Crystal, System, Theory, Remark, ¹⁷O quadrupolar coupling constant C_Q [MHz]
a-InGaZnO (In:Ga:Zn = 2:3:1), "O atom (bonded to 2 Ga and 1 Zn; 3.46 Å from the defect) at interstitial H (charge -1; as a hydroxyl; nearest metals Zn at 2.3 Å, Zn at 2.4 Å, Ga at 2.5 Å, Ga at 2.6 Å and Zn at 2.7 Å)", HSE06 on r²SCAN geometries, "such values missed their lab check; a learned potential made the glass; metals trap two of the electrons, and in HSE06 such forms are almost never as stable as charge +1", 6.33